Calculated properties

fluorinated m-HfO2(-111) with 18.3 F/nm², reaction Hf* + 4 F* + SiI4(g) → Hf vacancy + HfF3I(g) + SiFI3(g) at a top Hf atom (originally bonded to already come out onto the surface, 6.3 Å from its site, and has 6 F), 1.31 nm² cell of a rebuilt version of the surface by rev-vdW-DF2//r²SCAN+rVV10 (remark: r2SCAN+rVV10 missed its lab check on which materials etch; the surface has many rebuilt forms, and lower ones may exist; the surface is metastable, as it has a lower form) → overall reaction energy, normalized per atom removed 2.11 eV
fluorinated α-phase Al2O3(0001) with 10.2 F per square nanometre, reaction Al* + 3 F* + 2 SiBr4(g) → Al vacancy + AlFBr2(g) + 2 SiFBr3(g) at a top Al atom (originally bonded to 3 F and 3 O), 1.37 nm² cell of a rebuilt version of the surface by r²SCAN+rVV10 (remark: this method missed its lab check on which materials etch; the starting site has a lower form; the surface has many rebuilt forms, and lower ones may exist) → overall reaction energy, normalized per atom removed 4.07 eV
(010) surface of fluorinated β-Ga2O3, 11.6 F atoms/nm², reaction Ga* + 3 F* + Zn(C2H5)2(g) → Ga vacancy + GaF2(C2H5)(g) + ZnF(C2H5)(g) at a top Ga atom (originally bonded to 3 F and 2 O), 1.37 nm² supercell by r²SCAN+rVV10 (remark: this method missed its lab check on which materials etch; the surface is metastable, as it has a lower form) → overall reaction energy, normalized per atom removed 4.24 eV
bare wurtzite ZnO(10-10), reaction Zn* + 2 HCl(g) + 2 THF(g) → Zn vacancy holding 2 H + ZnCl2(THF)2(g) at a top Zn atom (originally bonded to 3 O), 1.34 nm² cell by r²SCAN+rVV10 (remark: not checked against measurements) → overall reaction energy, normalized per atom removed -2.83 eV
fluorinated anatase TiO2(101) at an F density of 10.3 per nm², reaction Ti* + 4 F* + 2 Hhfac(g) → Ti vacancy + TiF2(hfac)2(g) + 2 HF(g) at a top Ti atom (originally bonded to 4 O and 2 F), 1.16 nm² supercell by HSE06-D3(BJ)//r²SCAN+rVV10 (remark: r2SCAN+rVV10 missed its lab check on which materials etch) → overall reaction energy, normalized per atom removed 3.68 eV
LaF3 (0001), reaction La* + 3 F* + iPrOH(g) → La vacancy + LaF2(OiPr)(g) + HF(g) at a top La atom (originally bonded to 9 F), 1.33 nm² supercell by RPBE//r²SCAN+rVV10 (remark: r2SCAN+rVV10 missed its lab check on which materials etch) → overall reaction energy, normalized per atom removed 3.72 eV
amorphous AlF3, reaction Al* + 3 F* + Sn(acac)2(g) → Al vacancy + AlF2(acac)(g) + SnF(acac)(g) at a top Al atom (originally bonded to 5 F), 1.39 nm² cell by r²SCAN+rVV10 (remark: this method missed its lab check on which materials etch; one site of one small amorphous model) → overall reaction energy, normalized per atom removed 2.97 eV
LiF (100), reaction Li* + F* + Ga(NMe2)3(g) → Li vacancy + Li(NMe2)(g) + GaF(NMe2)2(g) at a top Li atom (originally bonded to 5 F), 1.18 nm² supercell by HSE06-D3(BJ)//r²SCAN+rVV10 (remark: r2SCAN+rVV10 missed its lab check on which materials etch) → overall reaction energy, normalized per atom removed 5.21 eV
GaF3 in its bulk form in R-3c, etch reaction GaF3(s) + 2 CH3OH(g) → GaF(OCH3)2(g) + 2 HF(g) by ωB97M-V//r²SCAN+rVV10 (remark: only r2SCAN+rVV10 has a lab check's verdict) → overall reaction energy, normalized per atom removed 3.22 eV
HfF4 in amorphous form, reaction Hf* + 4 F* + 2 Ga(NMe2)3(g) → Hf vacancy + HfF2(NMe2)2(g) + 2 GaF(NMe2)2(g) at a top Hf atom (originally bonded to 6 F), 1.39 nm² supercell by r²SCAN+rVV10 (remark: this method missed its lab check on which materials etch; one site of one small amorphous model) → overall reaction energy, normalized per atom removed 3.78 eV
NiCl2 (10-14), reaction Ni* + 2 Cl* + 2 PF3(g) → Ni vacancy + NiCl2(PF3)2(g) at a top Ni atom (originally bonded to 5 Cl), 1.44 nm² supercell by RPBE//r²SCAN+rVV10 (remark: not checked against measurements) → overall reaction energy, normalized per atom removed 0.32 eV
HfF4 in its bulk form in C2/c, etch reaction HfF4(s) + 3 HNMe2(g) → HfF(NMe2)3(g) + 3 HF(g) by r²SCAN+rVV10 → overall reaction energy, normalized per atom removed 6.17 eV
CaF2 (111), reaction Ca* + 2 F* + 2 SiCl4(g) → Ca vacancy + CaCl2(g) + 2 SiFCl3(g) at a top Ca atom (originally bonded to 7 F), 1.52 nm² supercell by rev-vdW-DF2//r²SCAN+rVV10 (remark: r2SCAN+rVV10 missed its lab check on which materials etch) → overall reaction energy, normalized per atom removed 4.70 eV
Co(0001) with an adatom, reaction Co* + PF3(g) → Co(PF3)(g) at the added Co atom (originally bonded to 3 Co), 1.31 nm² cell by rev-vdW-DF2//r²SCAN+rVV10 (remark: not checked against measurements; another spin state is close in energy) → overall reaction energy, normalized per atom removed 2.60 eV
YF3 (010), reaction Y* + 3 F* + 3 H2(g) → Y vacancy + YH3(g) + 3 HF(g) at a top Y atom (originally bonded to 8 F), 1.66 nm² supercell by ωB97M-V//r²SCAN+rVV10 (remark: r2SCAN+rVV10 missed its lab check on which materials etch) → overall reaction energy, normalized per atom removed 13.77 eV
CdF2 (111), reaction Cd* + 2 F* + 2 CH4(g) → Cd vacancy + Cd(CH3)2(g) + 2 HF(g) at a top Cd atom (originally bonded to 7 F), 1.50 nm² supercell by HSE06-D3(BJ)//r²SCAN+rVV10 (remark: r2SCAN+rVV10 missed its lab check on which materials etch) → overall reaction energy, normalized per atom removed 5.46 eV